fluorinated wurtzite ZnO(10-10) with 11.9 F/nm², ligand transfer F* + Al(NMe2)3 → NMe2* + AlF(NMe2)2, which hands NMe2 to a top Zn atom (originally bonded to 4 F and 1 O), surface unit cell of 1.34 nm² by r²SCAN+rVV10 (remark: the surface is metastable, as it has a lower form) => length of the N–Zn bond formed in the reaction, in the product geometry 1.99 Å